Simulation summary

* gallium(III) nitride, Al_{Ga}–H_{i}, q = -1, point group Cs: PBEsol at r2SCAN's lattice d(Al–H) at the defect 1.779 Å
* H-terminated Si0.5Ge0.5(100)-(2×1) (one H per dimer atom), Al atom (bonded to H and 3 Cl) of intact adsorbed AlCl3, surface concentration Γ = 0.82 nm⁻²: r2SCAN+rVV10 (remark: one random arrangement of the alloy) bond distance R(Al–H) 1.80 Å, minimum bond distance r_min(Al–Cl) 2.09 Å, Al-Cl bond length (max) 2.11 Å, perpendicular height above the outermost heavy atom of the adsorbate-free substrate 2.7 Å
* bare, unpassivated (0001) surface of the α polymorph of Al2O3, surface Al atom (bonded to H and 3 O; 0.7 Å above the adsorbate-free surface's top heavy atom) beside reacted SiH2I2 (split into SiH (on O), H (on Al) and 2 × I (on Al)), surface concentration Γ = 0.73 nm⁻²: r2SCAN+rVV10 (remark: other products may be lower) bond distance R(Al–H) 1.58 Å, minimum bond distance r_min(Al–O) 1.73 Å, Al-O bond length (max) 1.89 Å